Task: estimate the LDA result for vacancy-compensated Cd-doped Pca2₁ HfO2, Cd on 6.25% of cation sites and vacancies on 3.12% of O sites (cell relaxed to zero stress, single Hf30Cd2O62 SQS, all units switched together via the tetragonal structure) (remark: the same calculation in r2SCAN+rVV10 missed its lab check; the tetragonal structure is distorted; real films switch at far lower fields).
Answer: intrinsic coercive field for forward switching, from the steepest slope of the energy path 16.4 MV/cm and backward intrinsic coercive field (maximum-slope estimate from the switching path) 12.3 MV/cm

Q: What does r²SCAN+rVV10 give for vacancy-compensated Ga-doped Pca2₁ Hf0.5Zr0.5O2, Ga on 6.25% of cation sites and vacancies on 1.56% of O sites ((001) film, 0% biaxial strain, Hf15Zr15Ga2O63 SQS cell, homogeneous polarization switching with polar and spacer layers interchanged) (remark: this method missed its lab check; real films switch at far lower fields)?
A: The intrinsic coercive field for forward switching, from the steepest slope of the energy path is 8.2 MV/cm and the backward intrinsic coercive field (maximum-slope estimate from the switching path) is 5.9 MV/cm.

Task: estimate the r²SCAN result for HfO2, polar orthorhombic phase (Pca21) (stress-free, uniform polarization reversal through the tetragonal structure) (remark: the same calculation in r2SCAN+rVV10 missed its lab check; real films switch at far lower fields).
Answer: intrinsic coercive field for forward switching, from the steepest slope of the energy path 19.2 MV/cm and backward intrinsic coercive field (maximum-slope estimate from the switching path) 19.4 MV/cm

Q: What does GGA-PBEsol give for vacancy-compensated Gd-doped Pca2₁ Hf0.5Zr0.5O2, Gd on 6.25% of cation sites and vacancies on 1.56% of O sites (uniform switching through the tetragonal structure, (001) film, ε_biax = 0%, one quasirandom Hf15Zr15Gd2O63 cell) (remark: the same calculation in r2SCAN+rVV10 missed its lab check; real films switch at far lower fields)?
A: The intrinsic coercive field for forward switching, from the steepest slope of the energy path is 10.7 MV/cm and the backward intrinsic coercive field (maximum-slope estimate from the switching path) is 7.1 MV/cm.